{"compound": "YScCu2O2Se2", "space_group": "P4mm", "method": "r²SCAN", "lattice parameter along the a axis [Å]": 3.777, "c [Å]": 8.740}
{"compound": "magnesium titanium sulfide MgTi4S8", "space_group": "R-3m", "system": "N-for-S substitution (3-fold site), sublattice concentration 1/32", "method": "vdW-DF3-opt1", "remark": "doubtful: it includes the strain energy of another functional's geometry", "energy of substitution [eV]": 0.72}
{"compound": "hafnium niobium carbide Hf2Nb2C3", "space_group": "C2/m", "system": "(001) facet, film thickness 5.3 Å", "method": "PBEsol", "mean density of states in a window of roughly ±0.2 eV centred on E_F [states/eV per atom]": 0.758}
{"compound": "Cr3Co5", "space_group": "Cmmm", "method": "r²SCAN", "remark": "doubtful", "longitudinal sound velocity v_l (polycrystalline) [km/s]": 5.717, "transverse sound velocity v_t of the polycrystalline aggregate [km/s]": 3.278, "Debye temperature (elastic) [K]": 478.7}
{"compound": "magnesium molybdate", "space_group": "Cmcm", "system": "neutral missing Mo atom, vs. pure elements, 36 atoms/cell", "method": "r²SCAN", "defect formation energy [eV]": 12.31}
{"compound": "WPt6Au", "space_group": "P4/mmm", "method": "mBEEF", "mean density of states in a window of roughly ±0.4 eV centred on E_F [states/eV per atom]": 0.707}
{"compound": "BaBi2F12", "space_group": "P-1", "system": "Cl substituting for F (site 4 of 6), 1 in 24", "method": "r2SCAN+D3(BJ)", "energy of substitution [eV]": 1.72}
{"compound": "Ag2SnFCl5", "space_group": "I4mm", "method": "PET-MAD-S 1.6 (machine-learned potential)", "formation energy [eV/atom]": -1.03}
{"compound": "Sc4GeO8", "space_group": "C2/m", "system": "(100) facet, film thickness 15.1 Å", "method": "HSE06", "ionization energy [eV]": 8.95}
{"compound": "zinc indium telluride ZnIn5Te8", "space_group": "C2", "system": "neutral missing Te atom (site 2 of 4), 28-atom simulation cell", "method": "PBEsol", "mean density of states in a window of roughly ±0.4 eV centred on E_F [states/eV per atom]": 0.097}
{"compound": "hafnium zirconium tantalum nitride Hf3Zr4TaN8", "space_group": "R-3m", "system": "Pb-for-Zr substitution (site 1 of 2), sublattice concentration 1/8", "method": "HSEsol", "mean density of states in a window of roughly ±0.4 eV centred on E_F [states/eV per atom]": 0.270}
{"compound": "Ga6P2AsSb3", "space_group": "P3m1", "system": "neutral missing Ga atom (next to 3 As and 1 Sb), 36-atom simulation cell", "method": "r²SCAN", "remark": "doubtful: the moment doesn't fit the electron count, so bands are partly filled on this k-mesh", "calculated energy gap between occupied and unoccupied states [eV]": 0.000}